Calculated properties

compound  space group  case  theory  E_f [eV/atom]  experiment
sodium chromium disulfide  #164  -  r²SCAN+rVV10  -1.27  -
CuMnSe2  #122  -  r²SCAN+rVV10  -0.53  -
Li5Cu3O6(O2)2  #12  -  PBE  -1.03  -
NaPbI3  #161  -  r²SCAN+rVV10  -1.00  -
gold(III) fluoride  #178  -  r²SCAN+rVV10  -1.15  formation enthalpy -364 kJ/mol (298 K)
lithium gallium telluride  #33  -  r²SCAN+rVV10  -0.71  -
Ca5Sb3  #62  no spin  r²SCAN+rVV10  -1.16  -
NaCaAu  F-43m  -  r2SCAN  -0.44  -
Th3MnAl3Ge2  #189  -  PBE  -0.54  -
Sr2FeO3I  #8  -  r²SCAN+U  -2.37  -
BaCaSnS4  #82  -  PBE  -1.34  -
GeTa2MoO10  #8  -  r2SCAN  -2.50  -